{"formula": "hexagonal SnGaV2", "sg": "P-6m2, no. 187", "xc": "r2SCAN", "net spin moment [μ_B/atom]": 0.15}
{"formula": "Bi2VTe5", "sg": "C2/m", "xc": "r²SCAN+rVV10", "net spin moment [μ_B/atom]": 0.00}
{"formula": "tetragonal Cu19Pt6Pd7", "sg": "P4/mmm, no. 123", "xc": "r2SCAN", "net spin moment [μ_B/atom]": 0.00}
{"formula": "orthorhombic PdScB", "sg": "Pmmm, no. 47", "xc": "r2SCAN", "net spin moment [μ_B/atom]": 0.00}
{"formula": "triclinic Sb2SiTe5", "sg": "P1, no. 1", "xc": "r²SCAN+rVV10", "net spin moment [μ_B/atom]": 0.00}
{"formula": "Y2ScFe6Os3B6", "sg": "R-3m", "xc": "r2SCAN", "net spin moment [μ_B/atom]": 0.66}
{"formula": "CuHf2O5", "sg": "Pc", "xc": "r2SCAN", "net spin moment [μ_B/atom]": 0.00}
{"formula": "hexagonal IrCaO3F", "sg": "P6_3/mmc, no. 194", "xc": "r2SCAN", "net spin moment [μ_B/atom]": 0.00}
{"formula": "orthorhombic RuCrY", "sg": "Imma, no. 74", "xc": "r2SCAN", "net spin moment [μ_B/atom]": 0.13}
{"formula": "monoclinic RuZrCoO6", "sg": "P2/m, no. 10", "xc": "r²SCAN+U", "net spin moment [μ_B/atom]": 0.00}
{"formula": "monoclinic Zn3CrP4", "sg": "Pc, no. 7", "xc": "r²SCAN+rVV10", "net spin moment [μ_B/atom]": 0.00}
{"formula": "monoclinic arsenic triselenide", "sg": "P2_1/m, no. 11", "xc": "r²SCAN+D4", "net spin moment [μ_B/atom]": 0.00}